Q: What does HSE06 give for monoclinic Rb2FrI2Br [Cm, monoclinic] (remark: doubtful: it includes the strain energy of another functional's geometry)?
A: The energy of mixing ΔE$_{mix}$ (reference states: FrRb$_2$Br$_3$ and FrRb$_2$I$_3$, both in space group P-3m1) is 7.871 meV/atom.